DFT results

Within r²SCAN, a (010) film of Sr5Si4 (~7 Å thick, outermost Sr replaced by La) is found to have a work function of 3.30 eV.
orthorhombic AgCuIn2Bi2 (110) (F222, no. 22) (9.7-Å-thick slab) was studied in GGA-PBEsol, where its work function equals 4.19 eV.
Within HSE, monoclinic ordered Hf0.5Zr1.5S3 (010) (C2/m, no. 12) (5.3-Å-thick slab) (remark: doubtful) is found to have a work function of 4.34 eV.
Within r2SCAN+SOC, tetragonal ZrAg2 (100) (I4/mmm, no. 139) (7.0-Å-thick slab) is found to have a work function of 3.72 eV.
Within HSE, tetragonal Hf5Ru4Zn (101) (P4/mmm, no. 123) (12.6-Å-thick slab) is found to have a work function of 3.67 eV.
hexagonal Zr2Ge (10-10) (P-62m, no. 189) (19.2-Å-thick slab) was studied in HSE, where its work function equals 3.61 eV.
orthorhombic La2CoPtGe4 (110) (Amm2, no. 38) (6.1-Å-thick slab) was studied in HSE12s, where its work function equals 3.92 eV.
The (110) surface of Ti2NbPd (P4/mmm) (9.0 Å film) was studied in SOGGA, where its work function equals 4.15 eV.